When LiTlHgTe2 (space group I-4m2) is calculated with DFT-r2SCAN, the density is 7.30 g/cm^3, the energy relative to the most stable decomposition products is 22 meV per atom and the atomisation energy per atom is 2.26 eV atom⁻¹. We ran r2SCAN+rVV10 on Cs2LiGdCl6 (space group Fm-3m) and found that its density is 3.76 g/cm^3, its energy relative to the most stable decomposition products is -27 meV per atom and its atomisation energy per atom is 4.05 eV atom⁻¹. When MnRuF6 (space group R-3) is calculated with r2SCAN+U, the density is 4.23 g/cm^3 and the energy relative to the most stable decomposition products is -60 meV per atom. When Na3Co2AlO6 (space group C2/m) is calculated with DFT-r2SCAN, the density is 4.61 g/cm^3, the energy relative to the most stable decomposition products is 9 meV per atom and the atomisation energy per atom is 4.76 eV atom⁻¹. When lanthanum cobaltite (space group Cm) is calculated with r2SCAN+U, the density is 5.52 g/cm^3 and the energy relative to the most stable decomposition products is 205 meV per atom. Experiment gives LaCoO3 (R-3c) a density of 7280 kg/m³ (298 K, theoretical density from lattice constants). When orthorhombic lanthanum scandate (space group Pnma) is calculated with DFT-r2SCAN, the density is 5.78 g/cm^3, the energy relative to the most stable decomposition products is -63 meV per atom and the atomisation energy per atom is 7.13 eV atom⁻¹. Experiment gives LaScO3 (Pnma) a density of 5.786 g/cm³ (perovskite, from unit-cell volume). When Sr2FeSnO6 (space group P4/mmm) is calculated with DFT-r2SCAN, the density is 5.98 g/cm^3, the energy relative to the most stable decomposition products is 45 meV per atom, the atomisation energy per atom is 5.19 eV atom⁻¹ and the electronic DOS g(E_F) is 0.03 per eV per atom. When HeCuF3 (space group R-3c) is calculated with DFT-r2SCAN, the density is 3.97 g/cm^3, the energy relative to the most stable decomposition products is 54 meV per atom and the atomisation energy per atom is 2.58 eV atom⁻¹.